DFT results

[HISS] interstitial O near the interface of SiO2 on Si0.5Ge0.5(001) strained to Si, 0.1 Å into the Si0.5Ge0.5 from interface 1, bonded to 2 Si at charge 0, bonded to 2 Si at charge -2 (remark: one site in one model; a metastable level in HSE06; its rebonding leaves an atom further out short of a bond; the same calculation in HSE06 missed its lab check): thermodynamic charge transition level ε(-1/-2) referenced to the Si0.5Ge0.5 valence band maximum = 0.77 eV